{"formula": "a-InGaZnO4 (low density, 4.75 g/cc)", "case": "O atom (neighbours Ga at 1.91 Å (which has 4 O), In at 2.14 Å (5 O), Zn at 2.20 Å (3 O), In at 2.21 Å (4 O); 2.54 Å from the defect) at an O vacancy holding one H (charge +1; as H on metal; the missing O was bonded to 1 In, 1 Ga and 2 Zn; nearest metals Zn at 1.7 Å, Zn at 1.9 Å, Ga at 2.2 Å, In at 2.5 Å and Zn at 3.1 Å)", "xc": "DFT (r2SCAN)", "remark": "not checked against measurements; a learned potential made the glass; without the cell's charged background, about 0.2 eV higher per unit of positive charge; with the core hole its sign may differ", "ΔE_B(O 1s, initial state) with respect to the pristine-film O average [eV]": 1.00, "initial-state O 1s core-level binding energy shift relative to the same atom in the defect-free structure [eV]": 0.43}